DFT results

According to HSE06 on r2SCAN geometries, an O atom (neighbours Zn at 1.85 Å (which has 4 O), In at 2.11 Å (4 O), In at 2.15 Å (6 O); 2.87 Å from the defect) at an O vacancy (charge +1; the missing O was bonded to 2 In and 1 Ga; nearest metals In at 1.9 Å, In at 2.2 Å, Ga at 2.9 Å, Ga at 3.2 Å and Zn at 3.2 Å) in low-density a-InGaZnO4 (ρ = 5.53 g/cm³) (remark: a learned potential made the glass; this form is never the stable one in HSE06) has a s-projected atomic spin population (PAW sphere) of 0.007 electrons and a spin-up minus spin-down p occupancy of the atom's PAW sphere of 0.063 electrons.